DFT results

With HSE06, we obtain for a near-interface carbon interstitial in Al₂O₃/4H-SiC(0001) (1.0 Å into the amorphous Al2O3 from interface 1, the Si face, (0001), of 4H-SiC against Al2O3, bonded to 1 O + 1 Si at charge +2, bonded to 1 Al + 1 H + 1 O + 1 Si at charge -2) (remark: one site in one model; includes a wider rearrangement of the stack; this method missed its lab check) a transition level above valence band of amorphous Al2O3 (+1/0) of 3.29 eV and a transition level below conduction band of amorphous Al2O3 (+1/0) of 2.15 eV.
With HISS, we obtain for an O vacancy near the interface of amorphous Al2O3 on amorphous SiO2 (1.2 Å into the amorphous Al2O3 from interface 2) (remark: one site in one model; the glass itself may hold the carrier; the same calculation in HSE06 missed its lab check) a transition level above valence band of amorphous Al2O3 (-1/-2) of 6.24 eV.